According to r2SCAN, the Zr$_2$Rh/ZnO(10$\bar{1}$0) metal-semiconductor junction has a specific interface energy γ$_i$ of -2.98 J/m^2.

According to r2SCAN, Tb on BAs(001) has a specific interface energy γ$_i$ of -1.53 J/m^2.

According to r2SCAN, the V$_2$Ga$_5$/AlGaN$_2$(000$\bar{1}$) metal-semiconductor junction has a specific interface energy γ$_i$ of 1.58 J/m^2.

At the r2SCAN level, the Ni$_3$Si/Si(110) metal-semiconductor junction, with interfacial In shows a specific interface energy γ$_i$ of 0.65 J/m^2.

At the r2SCAN level, the PdSn$_3$/c-BN(110) metal-semiconductor junction shows a specific interface energy γ$_i$ of 3.41 J/m^2.

At the r2SCAN level, the PtTe$_2$/GaN(10$\bar{1}$0) metal-semiconductor junction shows a specific interface energy γ$_i$ of 1.79 J/m^2.

At the r2SCAN level, the VSb$_2$/6H-SiC(0001) metal-semiconductor junction shows a specific interface energy γ$_i$ of 1.88 J/m^2.

At the r2SCAN level, Au on Ga2AsP(110) shows a specific interface energy γ$_i$ of 0.63 J/m^2.